(100)-oriented SnZrS4 surface [P21], 18.7 Å thick | HSE06 | theoretical band gap 1.42 eV
(010)-oriented Au2Ag2AsF surface [Fdd2], 7.1 Å thick | GAM (remark: doubtful: it includes the strain energy of another functional's geometry) | surface energy -0.18 J/m²
(110)-oriented Ni2Ti13 surface [P-1], 8.3 Å thick | HISS | theoretical band gap 0.00 eV
LaLi2NaP2 [P-3m1] | PET-OMat-S+D3(BJ) (machine-learned potential) (remark: without LO-TO splitting) | top optical phonon 414 cm⁻¹
Ir2Nb3Ti3 [Pmm2] | r2SCAN | density of states within about 0.4 eV of the Fermi level 0.836 states/eV per atom
Al3Ga4CuLa2 [C222], Si-for-Ga substitution (Si_Ga) (site 2 of 3), substituted fraction x = 1/12 | r2SCAN | lattice constant a 6.146 Å | lattice constant b 6.174 Å | lattice constant c 10.47 Å | mean distance from the doped site to its 4 nearest neighbours 2.558 Å | change in volume per atom -0.201 %
VInMg2O6 [R3], neutral vanadium-on-In antisite, simulation box of 40 atoms | r2SCAN | net spin moment of the cell 1.999 μB | largest spin moment on one atom 0.596 μB
(100)-oriented In3Sr2 surface [Fdd2], 11.3 Å thick | HSE06 | work function 3.06 eV
Sc8As4S3 [C2/m], Ti-for-Sc substitution (Ti_Sc) (next to 2 As and 3 S), substituted fraction x = 1/16 | r2SCAN | lattice constant a 10.59 Å | lattice constant b 10.61 Å | lattice constant c 7.488 Å | mean distance from the doped site to its 5 nearest neighbours 2.589 Å | change in volume per atom -0.927 %
Ag3Pt [Pm-3m], Fe-for-Ag substitution (Fe_Ag), 8.33% Fe-doped | r2SCAN | density of states within about 0.4 eV of the Fermi level 0.318 states/eV per atom | spin polarisation near the Fermi level -23.26 % | net spin moment of the cell 3.836 μB | largest spin moment on one atom 3.479 μB
Ag2Ga2STe3 [C2], P substituting for Te (site 1 of 2), 1 in 12 | MACE-MPA-0 (machine-learned potential) | substitution energy 0.68 eV
ordered Ga1.5Al1.5N2As [P3m1], neutral Ga vacancy (V_Ga) (next to 4 N), supercell size: 36 atoms, reference: pure elements | PET-OMat-S (machine-learned potential) | defect formation energy 1.20 eV
Zn2AlGa2RuSc3 [Amm2] | PET-MAD-S 1.6 (machine-learned potential) | energy of formation -0.59 eV per atom
ZnMoO4 (zinc molybdate) [P2/c], vanadium-for-Zn substitution, substituted fraction x = 1/4 | r2SCAN | substitution energy -1.88 eV
Ru2ZrBa3O9 [P63/mmc], Pb-for-Ru substitution (Pb_Ru), substituted fraction x = 1/4 | LDA | density of states within about 0.4 eV of the Fermi level 0.449 states/eV per atom
Sc6Au5Ga [Cmmm], (010) surface, 21.4 Å film | PBEsol | work function 3.80 eV